Calculated properties

When the reaction O-BCl2* + H2O → O-BCl(OH)* + HCl (co-reactant's ligand exchange; following O-H* + BCl3 → O-BCl2* + HCl; the grafted B is bonded to one O of the surface) on hydroxylated α-phase Al2O3(0001) at 15.3 bridging OH per nm² (in-plane supercell area of 1.37 nm²) is calculated with r²SCAN+rVV10, the length of the new B-O bond in the product is 1.36 Å.